Simulation summary

Sc2RhO5 (space group C2/m); r²SCAN; enthalpy of formation: -2.7 eV/atom
BiFe3O6 (space group P21/c); r²SCAN+U+rVV10; enthalpy of formation: -1.6 eV/atom
SrMnWO6 (space group P21/c); r²SCAN+U; mean atomic volume: 12 Å3/atom
CoSnO4 (space group P2/c); r²SCAN+U+rVV10; largest site-resolved magnetic moment: 0.90 Bohr magnetons; Js: 0.00 T; magnetic energy difference ΔE = E_other − EFM (lowest-energy other order): -10 meV per magnetic atom
Cs2TlNbSe4 (space group P212121); HSEsol; calculated bandgap: 2.9 eV
ScNi (space group Pm-3m), (211) surface, no spin; r²SCAN; E_surf: 1.6 J m-2
Ni4AlSi3 (space group P-6m2); r²SCAN; shear modulus: 56 GPa; E: 152 GPa
Cu2ZnGe2 (space group P63/mmc); r²SCAN; D_calc: 7.18 g/cm3; formation energy with respect to competing phases: 154 meV per atom; cohesive energy per atom: 3.30 eV/atom; total DOS at the Fermi energy: 0.23 per eV per atom
nickel(II) orthosilicate olivine; r²SCAN+U; calculated smallest direct gap: 3.90 eV
VCo2Pt (space group I-4m2); r²SCAN; mean atomic volume: 12 Å3/atom
iridium monoboride (space group P-6m2); r²SCAN; mean atomic volume: 11 Å3/atom
W2MnB4 (space group Immm), (001) facet; r²SCAN; work function Φ: 4.9 eV
Ag2CrCO2F6 (space group P-1); r²SCAN; mean atomic volume: 15 Å3/atom
manganese bromide (space group P-3); r²SCAN+U+rVV10; mean atomic volume: 26 Å3/atom
MoMn2GeC (space group Cmcm); r²SCAN; D_calc: 7.66 g/cm3; formation energy with respect to competing phases: 75 meV per atom; cohesive energy per atom: 4.81 eV/atom; total DOS at the Fermi energy: 0.23 per eV per atom
tungsten tetraboride (space group Immm), (110) facet; r²SCAN; E_surf: 2.1 J m-2
BaGe2 (space group P-3m1), (01-11) surface; r²SCAN; work function Φ: 3.4 eV
CaB2C2 (space group I4/mcm); HSE06; calculated smallest direct gap: 1.69 eV
CuWO3 (space group P4mm); r²SCAN; D_calc: 7.23 g/cm3; formation energy with respect to competing phases: 48 meV per atom; cohesive energy per atom: 5.88 eV/atom; total DOS at the Fermi energy: 0.07 per eV per atom
KIn5S8 (space group C2/m); r²SCAN; enthalpy of formation: -0.9 eV/atom
SrZr2N2S2 (space group R-3m); r²SCAN; net magnetization: 0.0 Bohr magnetons per atom
Ho2Cr2O7 (space group I41/a); r²SCAN+U (remark: 4f levels left out); calculated smallest direct gap: 0.61 eV
K3Fe2Co4As6 (space group C2/m); r²SCAN; mean atomic volume: 20 Å3/atom
Mo5Si2 (space group P42/mmc); r²SCAN; net magnetization: 0.0 Bohr magnetons per atom
ZnSiO3 (space group R3c); r²SCAN; D_calc: 5.61 g/cm3; formation energy with respect to competing phases: 225 meV per atom; cohesive energy per atom: 5.20 eV/atom; vs measured: ZnSiO3 (ilmenite, R-3): density = 5.253 g/cm³ (X-ray density, powder X-ray diffraction)
AgTaSb2Te6 (space group P63/mcm); r²SCAN+rVV10; net magnetization: 0.0 Bohr magnetons per atom
AgHg2BSe4 (space group I-4); r²SCAN+rVV10; D_calc: 7.31 g/cm3; formation energy with respect to competing phases: 49 meV per atom; cohesive energy per atom: 2.88 eV/atom
BaIrP (space group P213); r²SCAN; mean atomic volume: 23 Å3/atom
BiRu2O5 (space group Pnma); r²SCAN+rVV10; mean atomic volume: 11 Å3/atom
Mo3CrRh11Pt (space group Amm2); r²SCAN; mean atomic volume: 14 Å3/atom
Mn5Fe (space group C2/m); r²SCAN; largest site-resolved magnetic moment: 3.69 Bohr magnetons; Js: 0.00 T; absolute spin polarisation at the Fermi level: 0.00 %
Mg4V3O7 (space group C2/m); r²SCAN+U; calculated smallest direct gap: 2.55 eV